PtNiCl6 (space group R-3)
functional: r²SCAN
formation energy: -0.70 eV per atom

MnPtTe4 (space group P2/m)
functional: LDA
remark: not the ground state; doubtful
volume: 23.4 Å³ per atom

Ni2Mn3 (space group Immm)
functional: PET-OMat-S (machine-learned potential)
volume: 11.0 Å³ per atom

ordered Ge0.5Si1.5C3 (space group Cm), external pressure of 10 GPa
functional: r²SCAN
volume: 9.4 Å³ per atom

GaMg3N (space group Pm-3m)
functional: LAK
volume: 15.5 Å³ per atom

Ga3Cd3Te2SeI3 (space group P31m)
functional: PET-OMat-S+D3(BJ) (machine-learned potential)
elastic constant C44: 8.92 GPa
Poisson's ratio (Hill average): 0.264

alpha-Ti3Au (space group Pm-3m)
functional: GGA-PBEsol
formation energy: -0.28 eV per atom

Ni2Pd2V (space group C2/m)
functional: HSE
volume: 12.7 Å³ per atom

fcc silver, under biaxial strain of +0.75% in the (110) plane
functional: r2SCAN+D4
density of states within about 0.2 eV of the Fermi level: 0.256 states/eV per atom
mean Fermi velocity: 14.75 10⁵ m/s
Drude plasma energy (mean over directions): 9.353 eV
resistivity times mean free path, ρλ (mean over directions): 8.488 10⁻¹⁶ Ω m²
energy relative to the unstrained cell: 0.813 meV/atom
mean in-plane stress, positive in tension: 1.200 GPa
measured: unstrained Ag (Fm-3m): plasma energy 9.02 eV (Drude fit to optical data)

Zr2SSeTe2 (space group Imm2)
functional: N12
formation energy: -0.91 eV per atom

CoZn2MnSe4 (space group P-42m), +1.5% strain applied along the [001] axis
functional: TM
magnetic moment: 1.00 μB per atom

RhHfLiSi (space group F-43m)
functional: SCAN
volume: 14.1 Å³ per atom